Q: What does r2SCAN+rVV10 give for a surface O atom (bonded to Ir, and to Si of the adsorbate; 0.8 Å above the adsorbate-free surface's top heavy atom) beside reacted SiMeCl3 (split into CH3Cl2Si (on Ir and O) and Cl (on Ir)) on 0.25 ML O(fcc)/Ir(111)-(2×2) (at a coverage of 0.98/nm²) (remark: other products may be lower)?
A: The r(O-Ir) is 2.02 Å and the length of the O-Si bond to the adsorbed species is 1.58 Å.